DFT results

Q: What does r2SCAN+U give for copper tungstate in C2/c?
A: The total magnetic moment per atom is 0.00 μ_B/atom.

Q: What does r²SCAN give for Pa3N4 in I-43d?
A: The formation energy is -1.60 eV/atom.

Q: What does r²SCAN give for LuScCr4Si4 in C2/m?
A: The shear modulus G is 64 GPa and the Young's modulus is 159 GPa.

Task: estimate the r2SCAN+U result for V<sub>2</sub>FeCu<sub>2</sub>KO<sub>9</sub> in Cmcm.
Answer: calculated energy gap 0.98 eV

Q: What does r²SCAN give for TiCa<sub>2</sub>Se<sub>4</sub> in Pbam?
A: The mass density is 4.26 g/cm³, the E<sub>compound</sub> − E<sub>competing</sub> phases is 107 meV/atom and the E<sub>coh</sub> is 4.49 eV/atom.

Q: What does r2SCAN+rVV10 give for Ge2Se5 in P2/c?
A: The mass density is 4.43 g/cm³, the E<sub>compound</sub> − E<sub>competing</sub> phases is 69 meV/atom and the E<sub>coh</sub> is 3.28 eV/atom.

In experiments on Cr2S3 (phase not stated), the formation enthalpy is -432.3 kJ/mol (298.15 K).
Q: What does r2SCAN+rVV10 give for chromium(III) sulfide in R-3c?
A: The formation energy is -1.05 eV/atom.

Task: estimate the r²SCAN result for PrTb2ScFe8Si4C4 in C2/c.
Answer: mass density 6.74 g/cm³, E<sub>compound</sub> − E<sub>competing</sub> phases 34 meV/atom and density of states at the Fermi level 0.34 per eV per atom

Task: estimate the r2SCAN+U result for CrSc<sub>2</sub>ZnO<sub>6</sub> in P-1.
Answer: formation energy -2.89 eV/atom

Task: estimate the r²SCAN result for Al<sub>5</sub>Mo<sub>3</sub>Ti<sub>2</sub> in Cm.
Answer: mass density 5.61 g/cm³, E<sub>compound</sub> − E<sub>competing</sub> phases 50 meV/atom, E<sub>coh</sub> 4.76 eV/atom and density of states at the Fermi level 0.47 per eV per atom

Q: What does r²SCAN give for Fe<sub>3</sub>ZnN<sub>4</sub> in P-43m?
A: The shear modulus G is 52 GPa and the Young's modulus is 142 GPa.

Task: estimate the r2SCAN+rVV10 result for SiAs<sub>2</sub>Se<sub>7</sub> in P1.
Answer: total magnetic moment per atom 0.00 μ_B/atom

Q: What does r²SCAN give for FeMnTa<sub>4</sub> in P4/mmm?
A: The V/N is 15.6 Å³ per atom.

When ZnTe (F-43m) is measured, the band gap is 2.26 eV (bulk).
Q: What does HSE06, with r2SCAN's spin-orbit correction give for zinc telluride in R3m (light: 520, lifetime: 1, gap: HSE06, bands: semilocal)?
A: The calculated band gap E<sub>g</sub> in the photovoltaic cell is 2.18 eV.

Task: estimate the HSE result for MgK<sub>6</sub>Si<sub>8</sub> in I-42m.
Answer: calculated energy gap 0.62 eV

Q: What does r²SCAN give for Re<sub>2</sub>Hf<sub>2</sub>SrBa<sub>3</sub>O<sub>12</sub> in Pn-3m?
A: The stabilisation energy of non-collinear magnetic order with respect to the lowest-energy collinear order is 4.9 meV per magnetic atom, the frozen-geometry noncollinear (NCL) energy gain is 4.9 meV per magnetic atom, the energy lowering from the most stable planar or collinear to a non-coplanar spin structure is 4.9 meV per magnetic atom, the stabilization energy of the most stable spin configuration found, collinear or not, relative to the trial's own configuration is 11.1 meV per magnetic atom, the angle between the closest noncollinear magnetic moments is 122 deg and the net magnetisation per magnetic atom with non-collinear spins allowed is 0.00 μ_B.